Calculated properties

According to DD-PBE0 on HSE06 geometries, Ga on As's site next to N on As's site in zinc-blende GaAs [F-43m] (charge +1, spin 1/2, about C1 symmetry, nucleus: As with 4 Ga at 2.45 to 2.47 Å, 3.83 Å from the atom with the most spin) has a quadrupole coupling eQVzz/h of ⁷⁵As of 31.3 MHz and a net spin on the atom (in its Voronoi cell) of 0.042 electrons.